Calculated properties

At the r²SCAN+U level, Mo2O5 (space group Cmmm) shows a K0 of 216 GPa. At the DFT (r2SCAN) level, Al4Ga2O9 (space group C2/m) shows an atomic volume of 9.7 Å³/atom.